Computed values

1. the aqueous cleavage of the Si-O bond of SiF3-OZr(OH)3 (a cluster model of a silicate of Zr) by HF2⁻, 3 further explicit waters, etchant at 1 mol/L, associative path: LC-ωPBE-D3(BJ)/SMD//B3LYP-D4 (remark: this method missed its lab check; the change with temperature is unreliable; the metal has fewer neighbors than in many solids, so may react far more easily than its film; the metal may hold too few waters; forms with a further bridge, which can be much lower, were left out) log10 of the Eyring rate per bond in s⁻¹ (80 °C, 1 mol/L of etchant) 4.3